According to PBEsol, Lu3ScSb2 in P-4m2 has a theoretical density of 9.20 g/cc and a Fermi-level density of states of 0.78 per eV per atom. At the PBEsol level, Ac2MgHfO6 in P21/c, #14 shows a high-frequency dielectric constant of 4.73, a frequency of the softest optical mode at the Brillouin-zone center of 48 cm-1, a highest Γ-point phonon frequency including LO–TO splitting of 766 cm-1 and an average frequency ω_avg of the polar lattice vibrations of 112 cm-1. According to PBEsol, from the optical spectrum, YRuAsO in P4/nmm, #129 (wavelength: 633, thickness: 10) has a ħω_p (Drude) of 2.80 eV. At the r2SCAN+rVV10 level, ordered SnTe0.5Se0.5 in P21/m, #11 shows a net magnetization of 0.00 Bohr magnetons per atom. According to PBEsol, LiMgGe in F-43m, #216 (wavelength: 300, thickness: 10) has a reflectivity difference ΔR between polarisations at λ = 300 nm of 0 points. At the HSE06 level, Li2CaGeO4 in I-42m, #121 shows a calculated direct band gap of 6.23 eV. According to HSE06, Cu2GeS3 in Imm2 (no spin) has a formation energy of -0.43 eV/atom. In the lab, Cu2GeS3 (Cc) shows a formation enthalpy of -226 kJ/mol (298 K, EMF). At the r2SCAN+rVV10 level, AgMgInI6 in R3, #146 shows a net magnetization of 0.00 Bohr magnetons per atom. According to linear response in PBEsol, BiPdS in P213, #198 has an electron-phonon coupling strength of 0.41. According to G0W0 with spin-orbit coupling, CaHI in P4/nmm, #129 has a calculated bandgap of 5.07 eV. At the r2SCAN level, Lu2In4O9 in P-3c1, #165 shows an average electron effective mass of 0.29 m_0. According to PBEsol, Ta4BC3 in Cmcm, #63 has a volume per atom of 11.0 A^3/atom. According to r2SCAN, Pd4Se in P-421c, #114 has a net magnetization of 0.00 Bohr magnetons per atom. At the r2SCAN+rVV10 level, Pb2SnF6 in Pcc2 shows a volume per atom of 16.5 A^3/atom. According to r2SCAN+rVV10, TlInPo in P-3m1, #164 has a net magnetization of 0.00 Bohr magnetons per atom. At the r2SCAN+rVV10 level, Tl2S in P63/mmc shows a formation energy of -0.39 eV/atom. As measured, Tl2S (anti-CdI2 type) has a formation enthalpy of -97 kJ/mol. According to HSE06, RaPb2Cl6 in P321 has a calculated bandgap of 4.12 eV. At the r2SCAN level, Cs2BiReO6 in R3m shows a high-frequency dielectric constant of 4.78, a frequency of the softest optical mode at the Brillouin-zone center of 72 cm-1 and a highest Γ-point phonon frequency including LO–TO splitting of 896 cm-1. At the r2SCAN+rVV10 level, TaMoSe in P4/nmm, #129 shows a volume per atom of 18.3 A^3/atom. At the r2SCAN, static, by perturbation theory level, KVO3 in Amm2, #38 shows a static Kurtz–Perry effective NLO coefficient dKP of 9.32 pm/V and a largest static nonlinear optical coefficient d for parallel polarisations of 16.56 pm/V. At the r2SCAN level, Ti2B2O in R-3m, #166 shows a formation energy of -1.72 eV/atom. According to r2SCAN, CaCu3Zn2 in Amm2, #38 has a volume per atom of 15.6 A^3/atom. According to HSE06, Ag3AsI6 in C2/m, #12 has a calculated bandgap of 1.77 eV. At the r2SCAN, from the optical spectrum level, W3Be2B2 in Imm2, #44 shows a ħω_p (Drude) of 5.15 eV.